Calculated properties

unsupported 5-cation-layer HfO$_{2}$ (211) slab cleaved from the antipolar Pbca phase, indexed on a 10.0 × 5.2 × 5.0 Å cell, with 4 × (O replaced by NH) on each face per 89 Å² cell by r2SCAN on r2SCAN+rVV10 geometries (remark: not checked against measurements) => specific surface energy (mean of both faces, relative to the crystal and free NH3 and H2O at 0 K) 2.15 J/m2, E − E$_{ref}$ (ref.: bulk monoclinic P21/c with isolated NH$_{3}$ and H$_{2}$O at 0 K) 643.2 meV per cation, polymorph energy of the bulk from which the slab was cut, measured from the monoclinic (P21/c) bulk 44.1 meV per cation, reaction energy relative to the bare film per O replaced by NH, with NH$_{3}$ consumed and H$_{2}$O released (negative if favorable) 1.074 eV
unsupported orthorhombic GeO$_{2}$(110) film (α-PbO$_{2}$ type, Pbcn, 4 cation layers), indexed on a 4.3 × 5.3 × 4.8 Å cell, with 3 H2O taken up on each face per 33 Å² cell by one-shot HSE06 on r2SCAN+rVV10 orbitals and geometries (remark: the same calculation in r2SCAN+rVV10 missed its lab check) => specific surface energy (mean of both faces, relative to the crystal and free H2O at 0 K) -0.55 J/m2, adsorption energy per H$_{2}$O relative to the bare film (negative if favorable) -1.250 eV
W (space group Im-3m), (100) surface, unreconstructed by PBEsol (remark: not checked against measurements) => specific surface energy 4.37 J/m2; vs measured: W (Im-3m): mean surface energy 2.9 J/m² (crystal-vapor)
vacuum-separated Hf$_{0.5}$Zr$_{0.5}$O$_{2}$ (100) slab containing 6 cation planes and constructed from the non-centrosymmetric orthorhombic structure (space group Pca2_1), polar axis c, Hf and Zr in alternate planes, with 2 H2O taken up on each face per 26 Å² cell by HSE06 on r2SCAN+rVV10 geometries (remark: the same calculation in r2SCAN+rVV10 missed its lab check) => specific surface energy (mean of both faces, relative to the crystal and free H2O at 0 K) 0.00 J/m2
unsupported ZnO(100) film (NaCl structure, Fm-3m, 8 cation layers), 2×2 cell, with 2 H2O taken up on each face per 36 Å² cell by PBEsol on r2SCAN+rVV10 geometries (remark: the same calculation in r2SCAN+rVV10 missed its lab check) => specific surface energy (mean of both faces, relative to the crystal and free H2O at 0 K) 0.12 J/m2, adsorption energy per H$_{2}$O relative to the bare film (negative if favorable) -0.693 eV
a free-standing (0001) film of 6 cation layers cut from wurtzite (P63mc) GaN, 2×2 cell, with 3 × (OH⁻ added on the positive face and H⁺ added on the negative face) per 35 Å² cell by one-shot HSE06 on r2SCAN+rVV10 orbitals and geometries (remark: not checked against measurements) => specific surface energy (mean of both faces, relative to the crystal and free H2O at 0 K) 0.29 J/m2, relative energy (bulk P63mc wurtzite plus free H$_{2}$O at 0 K set to zero) 53.2 meV per cation
unsupported 4-cation-layer slab model of the rutile (P42/mnm) SnO$_{2}$ (110) surface, 2×1 cell, with 2 × (O added as a peroxide) on each face per 43 Å² cell by r2SCAN on r2SCAN+rVV10 geometries (remark: not checked against measurements) => specific surface energy (mean of both faces, relative to the crystal and free O2 at 0 K) 1.94 J/m2, total energy minus the energies of bulk rutile (P42/mnm) and isolated O$_{2}$ at 0 K 651.0 meV per cation, peroxide formation energy per added O, referenced to the clean slab and O$_{2}$ (negative = exothermic) 0.855 eV, magnitude of the vacuum-level offset between the two faces 0.00 eV
Rh (space group Fm-3m), (7 7 -1) surface, unreconstructed, vicinal to (110) by LDA on rescaled PBEsol geometries (remark: not checked against measurements) => specific surface energy 3.07 J/m2
freestanding 6-cation-layer ($\bar{2}$01) slab cleaved from bulk C2/m β-Ga$_{2}$O$_{3}$, indexed on a 12.2 × 3.0 × 5.8 Å cell, 2×1 cell, with 1 × (O replaced by 2 Cl) on each face per 45 Å² cell by r2SCAN+rVV10 (remark: not checked against measurements) => specific surface energy (mean of both faces, relative to the crystal and free HCl and H2O at 0 K) 0.63 J/m2, energy relative to the bulk β (C2/m) phase and free HCl and H2O at 0 K 146.0 meV per cation, reaction energy ΔE$_{r}$ of the pristine film with HCl, releasing H$_{2}$O, per O replaced by 2 Cl (negative if favourable) -1.861 eV, magnitude of the vacuum-level offset between the two faces 0.00 eV, ionisation energy minus that of the adsorbate-free film (taken from the bulk valence band edge, mean of both sides) 0.62 eV
hexagonal Co (space group P6$_{3}$/mmc, #194), (6$\bar{1}$$\bar{5}$0) surface, unreconstructed, terrace ending in a close pair of planes, vicinal to (10-10), second lowest-energy edge termination in PBEsol, whose least coordinated atom is Co with 5 neighbours by RPBE on rescaled PBEsol geometries (remark: not checked against measurements) => specific surface energy 2.23 J/m2; vs measured: Co (phase not stated): mean surface energy 2.282 J/m² (high temperature, printed temperature unit doubtful)
TiN (space group Fm-3m), (335) surface, unreconstructed, vicinal to Ti-ended (111), second lowest-energy edge termination in PBEsol at midway chemical potentials, whose least coordinated atom is Ti with 3 neighbours, with 0.33 more N atoms per period than the crystal and its terraces would have by PBEsol (remark: not checked against measurements) => specific surface energy (chemical potentials midway between the pure elements' limits) 3.54 J/m2
vacuum-separated ZrO$_{2}$ (010) slab containing 4 cation planes and constructed from the non-centrosymmetric orthorhombic structure (space group Pca2_1), polar axis c, bare by r2SCAN+rVV10 (remark: not checked against measurements; it may have no barrier to the lower form; only metastable) => specific surface energy (mean of both faces) 2.07 J/m2, excess energy over the monoclinic bulk crystal (space group P21/c) 902.2 meV per cation, ΔE above the lowest-energy configuration found for the same film 132 meV per cation, magnitude of the vacuum-level offset between the two faces 0.00 eV